Within PET-OMAD-S (machine-learned potential), ordered ZnSe0.375Te0.625 in No. 156 is found to have an elastic tensor component C44 of 20.74 GPa, a polycrystalline Poisson's ratio ν (Hill average) of 0.298, a longitudinal wave speed c_L in a polycrystal of 3.923 km/s, a transverse elastic wave velocity in the polycrystal of 2.104 km/s and a Debye temperature derived from elastic moduli of 236.5 K.
Within PET-OMat-S (machine-learned potential), MgCdC2N4 in R-3m (1 + 1 superlattice) is found to have an elastic tensor component C44 of 15.48 GPa and a polycrystalline Poisson's ratio ν (Hill average) of 0.353.
HfHgCl6 in No. 148 was studied in PET-OMat-S (machine-learned potential), where its elastic tensor component C44 equals 4.97 GPa, its polycrystalline Poisson's ratio ν (Hill average) equals 0.339, its longitudinal wave speed c_L in a polycrystal equals 2.251 km/s, its transverse elastic wave velocity in the polycrystal equals 1.110 km/s and its Debye temperature derived from elastic moduli equals 123.5 K.
Within PET-MAD-S 1.6 (machine-learned potential), PbCs2Cl2At2 in No. 139 is found to have an elastic tensor component C44 of 6.05 GPa and a polycrystalline Poisson's ratio ν (Hill average) of 0.236.